DFT results

cuprite cuprous oxide, substitutional nitrogen on the oxygen site (N_O), 25% N / PBEsol / a-axis length: 4.219 Å / mean distance between the dopant and its 4 nearest neighbours: 1.800 Å / ΔV/V (per-atom volumes): -0.947 %
Ru2Si (100) (space group Pnma), 7.9 Å film / PBEsol / specific surface energy: 2.8 J m-2
edgarbaileyite (Hg6Si2O7), ultrathin sheet, 2 layers / PBE+D3(BJ) / EA: 4.1 eV
Sn2SiGe3 (space group P3m1), substitutional aluminum on the tin site (Al_Sn) (next to 3 Ge and 1 Si), 1 in 8 / rev-vdW-DF2 / density of states within about 0.4 eV of the Fermi energy: 0.154 states/eV per atom
MnFeNi (space group P3m1) / SevenNet-l3i5 (machine-learned potential) / volume per atom: 10 Å^3/atom
rhombohedral molybdenum disulfide, ultrathin sheet, 3 layers / r2SCAN+rVV10 / calculated smallest direct gap: 1.690 eV
hafnium disulfide, substitutional antimony on the sulfur site (Sb_S) in a sheet, 7.14% Sb / HSE06 (remark: doubtful) / calculated largest energy gap near the Fermi level: 0.674 eV / total spin moment per cell: 1 μ_B
rhombohedral FeF3 (space group R-3c), O substituting for F, 1 in 24 / LDA (remark: not the ground state; doubtful: the moment doesn't fit the electron count, so bands are partly filled on this k-mesh) / total spin moment per cell: 38.84 μ_B / highest spin magnetic moment among all atomic sites: 4.325 μ_B